Computed values

## NiAgGa4 in P4/mmm, -3% uniaxial strain along [001]
PBEsol+DMFT results
largest paramagnetic-state d-shell local moment at long times: 0.005 Bohr magnetons
maximum equal-time d-shell moment: 0.971 Bohr magnetons
quasiparticle mass enhancement factor m*/mb: 1.047

## Ni2Al3 in I4/mmm, -2.4% uniaxial strain along [100]
PBEsol+DMFT results
largest paramagnetic-state d-shell local moment at long times: 0.020 Bohr magnetons
maximum equal-time d-shell moment: 0.927 Bohr magnetons
quasiparticle mass enhancement factor m*/mb: 1.102

## MnPd4CuGa2 intermetallic in P4/mmm, at a pressure of 1.5 GPa
PBEsol+DMFT results
largest paramagnetic-state d-shell local moment at long times: 3.885 Bohr magnetons
maximum equal-time d-shell moment: 3.985 Bohr magnetons

## C8H5NiS5 in P2_1
PBEsol+DMFT results
largest paramagnetic-state d-shell local moment at long times: 0.136 Bohr magnetons
maximum equal-time d-shell moment: 0.948 Bohr magnetons
quasiparticle mass enhancement factor m*/mb: 1.071

## HfNbTe4 (hafnium niobium telluride) in P-3m1
PBEsol+DMFT results
largest paramagnetic-state d-shell local moment at long times: 0.295 Bohr magnetons
maximum equal-time d-shell moment: 1.795 Bohr magnetons
quasiparticle mass enhancement factor m*/mb: 1.155

## Mn2FeCo4Ni5 intermetallic in Pmm2
PBEsol+DMFT results
largest paramagnetic-state d-shell local moment at long times: 3.099 Bohr magnetons
maximum equal-time d-shell moment: 3.375 Bohr magnetons

## Sc2CoGaGe (scandium cobalt gallium germanide) in C2/m, constrained to the Sc2CoSiGe lattice
PBEsol+DMFT results
largest paramagnetic-state d-shell local moment at long times: 0.149 Bohr magnetons
maximum equal-time d-shell moment: 1.421 Bohr magnetons
quasiparticle mass enhancement factor m*/mb: 1.140

## Nb4W2CoAg intermetallic in R-3m
PBEsol+DMFT results
largest paramagnetic-state d-shell local moment at long times: 0.829 Bohr magnetons
maximum equal-time d-shell moment: 1.747 Bohr magnetons
quasiparticle mass enhancement factor m*/mb: 1.795

## Mo2RuNiSi2 in P-4m2
PBEsol+DMFT results
largest paramagnetic-state d-shell local moment at long times: 0.290 Bohr magnetons
maximum equal-time d-shell moment: 1.804 Bohr magnetons
quasiparticle mass enhancement factor m*/mb: 1.203

## Mg3MnO4 (magnesium manganese oxide) in Pmmm, under biaxial strain of -0.8% in the (010) plane
PBEsol+DMFT results
largest paramagnetic-state d-shell local moment at long times: 4.825 Bohr magnetons
maximum equal-time d-shell moment: 4.842 Bohr magnetons

## Co2NiIn intermetallic in P4/mmm
PBEsol+DMFT results
largest paramagnetic-state d-shell local moment at long times: 1.256 Bohr magnetons
maximum equal-time d-shell moment: 1.720 Bohr magnetons
quasiparticle mass enhancement factor m*/mb: 4.171

## Mg3RhO6 (magnesium rhodium oxide) in R-3
PBEsol+DMFT results
largest paramagnetic-state d-shell local moment at long times: 1.849 Bohr magnetons
maximum equal-time d-shell moment: 2.289 Bohr magnetons